Calculated properties

Q: What does optB88-vdW give for La4Y4BiSb3 (lanthanum yttrium bismuth antimonide) in I4mm (remark: doubtful: it includes the strain energy of another functional's geometry)?
A: The energy of mixing from LaYBi and LaYSb in the P4/nmm structure is 1.365 meV/atom.